Compound  Space group  System  Functional  Remark  Result
Zn_Hf near the a-HfO2/a-InGaZn4O7 interface  -  1.7 Å into the amorphous HfO2 from interface 1, at a site bonded to 7 O, Fermi level at the VBM of amorphous InGaZn4O7, against hcp Zn and hcp Hf  r2SCAN  one site in one model; not checked against measurements  formation energy of the -2 charge state 10.21 eV
S on O's site near the interface of amorphous Al2O3 on monolayer MoS2  -  1.4 Å into the amorphous Al2O3 from interface 1, at a site bonded to 3 Al, Fermi level at the VBM of monolayer MoS2, against orthorhombic S8 and O2 molecules  r2SCAN+rVV10  one site in one model; not converged with the cell's size; not checked against measurements  formation energy of the 0 charge state 3.45 eV
CHCHCHCHCHCHO(ads) on Rh(100)  -  -  rev-vdW-DF2  this method missed its lab check  formation energy E_f with respect to gaseous CH4, H2O and H2 4.55 eV
adsorbed NH2NH on Mo(110) with preadsorbed I at 5.3 atoms/nm²  -  1.12 nm² cell  r2SCAN+rVV10//rev-vdW-DF2  the same calculation in rev-vdW-DF2 missed its lab check on clean surfaces  energy of formation from NH3(g) and H2(g) 0.23 eV; shift in adsorption energy vs. the clean surface (positive if weaker) 0.58 eV
SiH3SiH2 adsorbed on Co/Si-terminated CoSi(100) precovered with 2.6 acac per nm²  -  1.56 nm² cell, acac: acetylacetonate  rev-vdW-DF2  this method missed its lab check on clean surfaces  energy of formation from SiH4(g) and H2(g) -0.74 eV
CH3CH(CH3)NC(CH2)NCH(CH3)CH3 adsorbed on Co/Si-terminated CoSi2(110)  -  -  rev-vdW-DF2  this method missed its lab check  formation energy E_f with respect to gaseous CH4, NH3 and H2 5.71 eV
VN  P-6m2  neutral v(N) defect, rich limits set by the pure elements or spontaneous vacancies, ignoring other compounds  r2SCAN  not checked against measurements; may not be converged with the cell's size  defect formation energy (N-rich) 3.86 eV
Hf on Si's site near the interface of HfO2 on Si(001)  -  0.4 Å into the amorphous HfO2 from interface 2, the lower (001) face of Si against HfO2, at a site bonded to 2 O + 2 Si, Fermi level at the VBM of Si, against hcp Hf and Si  r2SCAN  one site in one model; includes a wider rearrangement of the stack; not checked against measurements  formation energy of the +1 charge state -0.79 eV; formation energy of the 0 charge state -0.58 eV; formation energy of the -1 charge state 0.84 eV